compound, system, functional, remark, result
gaseous Cu(OH), -, ωB97M-V//PBE0-D3(BJ), -, spin multiplicity 2S+1 of the electronic ground state 1
gaseous Al(SH)2⁺, cation of: bis(sulfanyl)aluminium, ωB97M-V//ωB97X-D3(BJ), -, lowest-energy spin multiplicity 1
gaseous ZrF(NH2)⁻, anion of: amidofluorozirconium, ωB97M-V//ωB97X-D3(BJ), -, lowest-energy spin multiplicity 2
gaseous MnO2F, name: fluorodioxomanganese, ωB97M-V//ωB97X-D3(BJ), a ground state's spin is unsure, lowest-energy spin multiplicity 3
gaseous Ta(NtBu)Br2⁻, anion of: dibromo(tert-butylimido)tantalum, ωB97M-V//ωB97X-D3(BJ), a ground state's spin is unsure; spin-contaminated, lowest-energy spin multiplicity 1
gaseous MoMe2⁺, cation of: dimethylmolybdenum, ωB97M-V//ωB97X-D3(BJ), -, lowest-energy spin multiplicity 4
gaseous MoOBr2, -, ωB97M-V//PBE0-D3(BJ), -, ground-state 2S+1 3
gaseous Ru(dmae), name: (2-dimethylaminoethoxo)ruthenium, ωB97M-V//ωB97X-D3(BJ), a ground state's spin is unsure, lowest-energy spin multiplicity 2
gaseous WFCl2, name: dichlorofluorotungsten, ωB97M-V//ωB97X-D3(BJ), -, lowest-energy spin multiplicity 4
gaseous Fe(CO)3(N2)⁺, cation of: tricarbonyl(dinitrogen)iron, ωB97M-V//ωB97X-D3(BJ), a ground state's spin is unsure, lowest-energy spin multiplicity 4
gaseous Co(C2H5)I(CO)2(NO), -, ωB97M-V//ωB97X-D3(BJ), spin-contaminated, 2S+1 (ground state) 1
gaseous HfHCl, name: chlorohydridohafnium, ωB97M-V//ωB97X-D3(BJ), spin-contaminated, lowest-energy spin multiplicity 1
gaseous TiCp⁻, anion of: (cyclopentadienyl)titanium, ωB97M-V//ωB97X-D3(BJ), a ground state's spin is unsure, lowest-energy spin multiplicity 3
gaseous W(O)H, name: hydridooxotungsten, ωB97M-V//ωB97X-D3(BJ), -, lowest-energy spin multiplicity 4
gaseous MoO(NMe2)⁻, anion of: (dimethylamido)oxomolybdenum, ωB97M-V//ωB97X-D3(BJ), -, lowest-energy spin multiplicity 3
gaseous NiCp(allyl)⁻, anion of: (allyl)(cyclopentadienyl)nickel, ωB97M-V//ωB97X-D3(BJ), -, lowest-energy spin multiplicity 2
gaseous Nb(O)Me2⁻, anion of: dimethyloxoniobium, ωB97M-V//ωB97X-D3(BJ), a ground state's spin is unsure, lowest-energy spin multiplicity 3
gaseous Al(C5Me5)Me⁻, "rearranged, anion of: methyl(pentamethylcyclopentadienyl)aluminium", ωB97M-V//ωB97X-D3(BJ), -, lowest-energy spin multiplicity 1
gaseous CoF4⁻, anion of: cobalt tetrafluoride, ωB97M-V//ωB97X-D3(BJ), -, lowest-energy spin multiplicity 5
gaseous Mn(O2CH)⁻, anion of: (formato)manganese, ωB97M-V//ωB97X-D3(BJ), -, lowest-energy spin multiplicity 6
gaseous NEt⁺, "rearranged, cation of: ethylnitrene", ωB97M-V//ωB97X-D3(BJ), -, lowest-energy spin multiplicity 2
gaseous Ge(dmamp)2, dmamp: 1-dimethylamino-2-methyl-2-propoxo, ωB97M-V//PBE0-D3(BJ), -, spin multiplicity 2S+1 of the electronic ground state 1
gaseous CoCp(CNMe)⁻, anion of: (cyclopentadienyl)(methyl isocyanide)cobalt, ωB97M-V//ωB97X-D3(BJ), spin-contaminated, lowest-energy spin multiplicity 2
gaseous Sn(tBu)(NMe2)2⁺, cation of: (tert-butyl)bis(dimethylamido)tin, ωB97M-V//ωB97X-D3(BJ), -, lowest-energy spin multiplicity 1